Calculated properties

compound & symmetry & functional & inverse screening length μ [Å⁻¹] \\
\hline
orthorhombic Sc$_{2}$TmLaO$_{6}$ & Pmc2$_{1}$, orthorhombic & a fit to the RPA's screening (on r2SCAN's bands) & 1.45 \\
monoclinic ordered Ge$_{0.5}$Si$_{0.5}$As & Cm, monoclinic & a fit to the RPA's screening (on r2SCAN's bands) & 0.89 \\
tetragonal carborundum (SiC) & P4$_{2}$/mnm, tetragonal & a fit to the RPA's screening (on r2SCAN's bands) & 1.42 \\
Ga2PSe & P63mc & a fit to the RPA's screening (on r2SCAN's bands) & 1.21 \\
tetragonal cadmium peroxide (CdO$_{2}$) & P4$_{2}$/mnm, tetragonal & a fit to the RPA's screening (on r2SCAN's bands) & 1.42 \\
cubic titanium(IV) oxide (TiO$_{2}$) & Fd$\bar{3}$m, cubic & a fit to the RPA's screening (on r2SCAN's bands) & 1.03 \\